LDA predicts that monoclinic Pb₃SnS₄ [C2/m] has an average volume per atom of 24.6 Å³ per atom.